Relaxed structures from a DFT study of the reaction MoO2(acac)2* → MoO2(acac)* + acac* on Mo(110) precovered with 9.1 NH per nm²

They can include metastable forms and reference structures, such as a clean host or a free molecule. Learned potentials proposed many of the starting structures, and made any amorphous part.

A slab (H16Mo100N16), relaxed in rev-vdW-DF2 with the first 50 atoms held:
132
Lattice="13.6343 0 0 -4.5448 12.8545 0 0 0 27.5" pbc="T T F"
Mo 0 0 6
Mo 2.727 0 6
Mo 5.454 0 6
Mo 8.181 0 6
Mo 10.907 0 6
Mo -0.909 2.571 6
Mo 1.818 2.571 6
Mo 4.545 2.571 6
Mo 7.272 2.571 6
Mo 9.998 2.571 6
Mo -1.818 5.142 6
Mo 0.909 5.142 6
Mo 3.636 5.142 6
Mo 6.363 5.142 6
Mo 9.089 5.142 6
Mo -2.727 7.713 6
Mo 0 7.713 6
Mo 2.727 7.713 6
Mo 5.454 7.713 6
Mo 8.181 7.713 6
Mo -3.636 10.284 6
Mo -0.909 10.284 6
Mo 1.818 10.284 6
Mo 4.545 10.284 6
Mo 7.272 10.284 6
Mo 0.909 1.286 8.226
Mo 3.636 1.286 8.226
Mo 6.363 1.286 8.226
Mo 9.089 1.286 8.226
Mo 11.816 1.286 8.226
Mo 0 3.856 8.226
Mo 2.727 3.856 8.226
Mo 5.454 3.856 8.226
Mo 8.181 3.856 8.226
Mo 10.907 3.856 8.226
Mo -0.909 6.427 8.226
Mo 1.818 6.427 8.226
Mo 4.545 6.427 8.226
Mo 7.272 6.427 8.226
Mo 9.999 6.427 8.226
Mo -1.818 8.998 8.226
Mo 0.909 8.998 8.226
Mo 3.636 8.998 8.226
Mo 6.363 8.998 8.226
Mo 9.089 8.998 8.226
Mo -2.727 11.569 8.226
Mo 0 11.569 8.226
Mo 2.727 11.569 8.226
Mo 5.454 11.569 8.226
Mo 8.181 11.569 8.226
Mo 8.197 0.011 10.437
Mo 10.914 0.013 10.449
Mo 1.776 2.558 10.449
Mo 3.545 5.135 10.45
Mo 6.272 5.137 10.448
Mo -3.556 10.294 10.435
Mo 1.873 10.305 10.443
Mo 7.359 10.297 10.436
Mo -1.809 12.844 10.403
Mo 0.018 0.005 10.451
Mo 4.503 2.55 10.457
Mo 7.243 2.557 10.473
Mo 9.966 2.565 10.468
Mo 12.68 2.561 10.472
Mo 0.811 5.142 10.451
Mo 9.002 5.132 10.453
Mo 11.729 5.134 10.464
Mo -0.019 7.724 10.454
Mo 2.696 7.747 10.468
Mo 8.165 7.744 10.467
Mo 10.896 7.74 10.47
Mo 5.437 7.751 10.464
Mo -0.829 10.292 10.452
Mo 4.613 10.327 10.457
Mo 0.921 12.846 10.463
Mo 1.052 1.267 12.623
Mo 3.665 1.359 12.65
Mo -2.638 11.587 12.569
Mo 0.028 11.639 12.626
Mo 5.632 11.558 12.602
Mo 8.297 11.577 12.564
Mo 11.945 1.304 12.701
Mo 6.399 1.385 12.689
Mo 2.589 3.965 12.699
Mo -1.373 6.39 12.704
Mo 6.805 6.405 12.69
Mo 9.533 6.39 12.702
Mo 1.331 6.454 12.702
Mo 4.069 6.452 12.688
Mo -1.536 9.043 12.678
Mo 3.986 9.049 12.664
Mo 9.396 9.04 12.7
Mo 1.218 9.137 12.707
Mo 6.691 9.058 12.706
Mo 2.836 11.661 12.72
Mo 9.176 1.289 12.768
Mo -0.102 3.865 12.764
Mo 5.288 3.924 12.757
Mo 8.01 3.882 12.776
Mo 10.749 3.859 12.771
N 5.39 7.741 13.74
N -0.082 7.779 13.739
N 2.652 7.79 13.738
N 8.113 7.723 13.76
N 10.832 7.729 13.751
N -0.225 2.132 13.951
N 5.001 2.2 13.967
N 7.801 2.185 13.989
N 10.613 2.151 13.994
N -1.474 4.784 14.001
N 1.266 4.82 14.007
N 6.674 4.832 14.022
N 9.414 4.8 14.016
N 3.941 4.855 13.987
N 1.395 10.826 13.984
N 4.312 12.388 13.96
H 5.398 7.728 14.771
H 8.136 7.7 14.79
H 10.855 7.725 14.782
H -0.084 7.764 14.771
H 2.687 7.79 14.769
H -0.273 2.142 14.976
H 7.71 2.211 15.012
H 10.602 2.193 15.02
H 4.976 2.252 14.991
H -1.518 4.792 15.028
H 1.287 4.794 15.034
H 6.632 4.837 15.049
H 9.37 4.796 15.043
H 3.862 4.864 15.011
H 1.37 10.87 15.009
H 4.338 12.447 14.984
